First-principles data

| crystal | symmetry | case | theory | result |
|---|---|---|---|---|
| InAlS2 | C2/c | with the lattice vectors of InAlSe2 | GGA-PBEsol | average nearest-neighbor distance 2.461 Å; avg. NN distance at the S site (2 neighbors) 2.295 Å |
| Au2CuIn4 | R-3m | on the lattice of Au2CuSn4 | r²SCAN | average nearest-neighbor distance 2.716 Å; mean first-shell distance at the In site 3.060 Å |
| Ta5Cr2 | C2/m | on the lattice of Ta5Mo2 | r²SCAN | average nearest-neighbor distance 2.711 Å; avg. NN distance at the Cr site (8 neighbors) 2.747 Å |
| Ta5AgIn4 | P4/mmm | with the lattice vectors of Hf5AgIn4 | r²SCAN | average nearest-neighbor distance 3.055 Å; avg. NN distance at the Ta site (12 neighbors) 3.090 Å |